{"formula": "Sr2CaSnTe4", "sg": "P2/m", "case": "Bi at the Sn position, 1 out of 4", "xc": "r2SCAN+rVV10", "energy of substitution [eV]": 1.41}
{"formula": "Cd3SSeTe", "sg": "Cc", "case": "Br at the Te position, 1 out of 6", "xc": "MACE-MPA-0+D3(BJ) (machine-learned potential)", "energy of substitution [eV]": -0.61}
{"formula": "SrAl4O7", "sg": "C2/c", "case": "Te at the Al position (site 1 of 2), 1 out of 8", "xc": "GGA-PBEsol", "energy of substitution [eV]": 7.75}
{"formula": "NiSi2", "sg": "Fm-3m", "case": "Ti at the Si position, 1 out of 16", "xc": "HSE06", "remark": "doubtful: it includes the strain energy of another functional's geometry", "energy of substitution [eV]": -0.56}
{"formula": "LaGa6", "sg": "P4/nbm", "case": "In at the Ga position (5-fold site), 1 out of 24", "xc": "PET-MAD-S 1.6 (machine-learned potential)", "remark": "doubtful", "energy of substitution [eV]": 0.58}
{"formula": "SrLaCuTe3", "sg": "Cmcm", "case": "Mg substituting for Cu, 1 in 6", "xc": "PET-OMat-S+D3(BJ) (machine-learned potential)", "energy of substitution [eV]": -0.73}
{"formula": "Ta5Mo4", "sg": "P-3m1", "case": "Nb at the Ta position (site 3 of 3), 1 out of 20", "xc": "PET-OMat-S (machine-learned potential)", "energy of substitution [eV]": 0.08}
{"formula": "Hf2Nb3C5", "sg": "C2/m", "case": "Ta at the Nb position (site 1 of 2), 1 out of 9", "xc": "GGA-PBEsol", "energy of substitution [eV]": -0.20}